Task: estimate the r²SCAN result for the (110) surface plane of Hf3NbO (space group Pm-3m, No. 221) (a half-occupied layer of Hf termination above HfNbO).
Answer: outward relaxation of surface Hf atoms relative to the slab center -0.47 Å

Q: What does r²SCAN give for the (100) surface plane of cotunnite-type SrH2 (space group Pnma, No. 62) (H termination above H and Sr)?
A: The outward relaxation of surface H atoms relative to the slab center is -0.33 Å.

Q: What does r²SCAN give for the (100) surface plane of β-Ca (Ca termination above Ca)?
A: The outward relaxation of surface Ca atoms relative to the slab center is -0.07 Å.

Task: estimate the r2SCAN+U result for the (001) surface of Sr2CrMoO6 (space group C2/m) (ending in half a plane of Cr over O).
Answer: outward relaxation of surface Cr atoms relative to the slab center -0.39 Å